Computed values

Task: estimate the r2SCAN result for a Ca2Ag3Au(20-1) slab (space group Cm) (outermost layer CaAg, subsurface Au and, on the other side, outermost layer CaAg, subsurface Ag).
Answer: mean surface energy γ 0.74 J/m² and mean direction-averaged surface stress (tensile positive) 0.4 N/m